Simulation summary

* rhombohedral SrAl2SnO6 (strontium aluminum tin oxide) (R32, #155): PBEsol (remark: doubtful) directional harmonic mean hole mass ⟨1/mh*⟩⁻¹ 2.186 m_0
* tetragonal PrFe2GaP (praseodymium iron gallium phosphide) (I4mm, #107): LDA (remark: doubtful) volume per atom 15.1 Å3/atom
* trigonal GaVC2 (gallium vanadium carbide) (P3m1, #156), uniaxial strain ∥ [0001]: +4.5%, transverse dimensions constant: PBEsol mean nearest-neighbour (NN) spacing 1.937 angstrom, shortest Ga nearest-neighbour distance 1.992 angstrom, longest center-to-vertex distance in the Ga coordination polyhedron 2.077 angstrom
* tetragonal ZrSnSe4 (zirconium tin selenide) (I-4, #82), same cell size and shape as ZrSnS4: PBE+rVV10L calculated band-gap energy 0.77 eV
* cubic intermetallic ScNiZn2 (Fm-3m, #225): PBEsol E_form -0.33 eV per atom
* HfTaFe4 (P63mc), +0.75% biaxial strain in the (0001) plane: PBE net magnetization 0.96 μ_B/atom
* ZrTiPd2Sn2 (P-4m2): PW91 (remark: doubtful) CBM effective mass 0.69 m_0
* orthorhombic Ru3NiSi8 (ruthenium nickel silicide) (Cmmm, #65): PET-OMat-S (machine-learned potential) modulus of rigidity (Hill average) 46.43 GPa, E_Hill 127.1 GPa, Poisson's ratio from the Hill-averaged bulk and shear moduli 0.369, longitudinal wave velocity of the polycrystalline aggregate 6.395 km s⁻¹, aggregate shear-wave velocity VS 2.914 km s⁻¹, Debye temperature ΘD from the average sound velocity 397.9 K
* monoclinic intermetallic PtNi3 (P2/m, #10): PBEsol D(E) averaged from about 0.2 eV below to about 0.2 eV above EF 1.436 states/eV per atom, average band velocity magnitude at EF 2.647 10⁵ m/s, spin polarization around the Fermi energy -56.55 %, largest on-site spin moment 0.726 μB
* CoNi3Si8 (P4/mmm): PBEsol volume per atom 12.8 Å3/atom
* NbWO4 (P21/c), +1.5% shear strain between [010] and [001]: PBE mean nearest-neighbour (NN) spacing 2.035 angstrom, shortest Nb nearest-neighbour distance 2.067 angstrom, longest center-to-vertex distance in the Nb coordination polyhedron 2.122 angstrom
* marcasite FeS2 (Pnnm): PBEsol (remark: doubtful) directional harmonic mean hole mass ⟨1/mh*⟩⁻¹ 0.847 m_0
* orthorhombic hafnium germanate (Cmmm, #65), -1.6% (010) biaxial strain: r2SCAN calculated minimum vertical band gap 2.450 eV
* tetragonal intermetallic CoIrAl2 (P4/mmm, #123): PBEsol product of resistivity and electron mean free path, averaged over directions 19.74 10⁻¹⁶ Ω m², in-plane ρ0 × λ (⊥ c) 17.45 10⁻¹⁶ Ω m², product of resistivity and electron mean free path along the c direction 26.77 10⁻¹⁶ Ω m²
* SnReSe4 (P3m1), at 0.5 GPa: rev-vdW-DF2 volume per atom 23.2 Å3/atom
* monoclinic In2GaAl3N6 (indium gallium aluminum nitride) (Cm, #8), under uniaxial strain of -1.2% in the [100] direction: PBEsol (remark: doubtful) directional harmonic mean hole mass ⟨1/mh*⟩⁻¹ 0.654 m_0